Within r2SCAN+rVV10, a Bi (0001)/LaB6 (111) stack is found to have an ideal work of separation (W_sep) of 0.51 J m⁻², an adhesion energy Wad (capped at twice the metal's surface energy) of 0.51 J m⁻², an angle of contact of 51 deg and a metal–substrate distance of 2.66 Å.
Within r2SCAN+rVV10, Hf3AlN (021)/AgAlS2 (101) (remark: this method failed a lab check: work of separation) is found to have a separation work of 2.44 J m⁻².
Within r2SCAN+rVV10, NiSi2 (111)/CrB (111) is found to have a separation work of 3.01 J m⁻², a shortest film–substrate distance of 2.01 Å and a work function of NiSi2 minus that of CrB of -0.49 eV.
the GaSb/HgxZn1−xTe (x = 0.1875) interface, pseudomorphic on GaSb(110) was studied in HSE06 with spin–orbit coupling (remark: this method failed a lab check: barrier for electrons), where its conduction band offset of Hg0.1875Zn0.8125Te with respect to GaSb equals 0.319 eV.